Calculated properties

When IGZO (InGaZnO4) (R3m, no. 160) is calculated with DSH, the calculated widest gap near the Fermi level is 4.341 eV and the calculated gap between filled and empty levels is 4.341 eV. As measured, InGaZnO4 (R-3m) has a band gap of 3.5 eV (single crystal). We ran GW (G0W0@r2SCAN) on a neutral S interstitial (S_i) in Rb2Zn2OS2 (C2/m, no. 12) (cell size N_atoms = 28) and found that its calculated widest gap near the Fermi level is 3.055 eV and its calculated gap between filled and empty levels is 3.055 eV.